Computed values

hydroxylated (101) face of α-cristobalite SiO2 with 4.9 OH nm⁻² present as single silanols, band of the antisymmetric Si-O stretch of O bonded to two Si (one mode per cell) at the reacting site before the step Si-O-H* + HfCl4 → Si-O-HfCl3* + HCl (earlier: SiCl4 binds at O-H and loses Cl as HCl, then H2O replaces the grafted group's Cl with OH, releasing HCl (three times)), 1.6 nm² cell by rev-vdW-DF2 (remark: not checked against measurements) => out-of-plane IR intensity per cell 330 km/mol